Simulation summary

SrCa₂O₃ [P3̄m1]
functional: HSE
HSE06 minimum same-k energy spacing from the lowest conduction band to the next near the conduction band minimum (up to 5 eV): 2.11 eV

CuPt-ordered GaAs₀.₅P₀.₅
functional: HSE
HSE06 minimum same-k energy spacing from the lowest conduction band to the next near the conduction band minimum (up to 5 eV): 0.05 eV

ordered MgTe₀.₇₅Se₀.₂₅ [P4̄m2]
functional: HSE
HSE06 minimum same-k energy spacing from the lowest conduction band to the next near the conduction band minimum (up to 5 eV): 0.65 eV

ordered Mg₀.₂Zn₀.₈Se [P3m1]
functional: HSE
HSE06 minimum same-k energy spacing from the lowest conduction band to the next near the conduction band minimum (up to 5 eV): 0.26 eV

CdZnGe2P4 [I-4]
functional: HSE
HSE06 minimum same-k energy spacing from the lowest conduction band to the next near the conduction band minimum (up to 5 eV): 0.22 eV